Simulation summary

1. Mn substituting for Ti at the (131) twin boundary in C54 TiSi₂, 1.37 solutes/nm², a < b < c setting: r²SCAN shortest Mn-Si distance 2.44 Å, shortest Mn-Ti distance 3.04 Å, Bader charge of the Mn solute 0.23 e, expansion normal to the boundary, relative to the clean one 0.03 Å